Simulation summary

[rev-vdW-DF2] (111) face of bare copper, ordered monolayer of the thiol C11H24S (R-SH → RS* + ½ H2, R = undecyl), grafting density 4.55 molecules/nm², 1 per simulation cell (remark: not checked against measurements): surface work function prior to functionalisation = 5.08 eV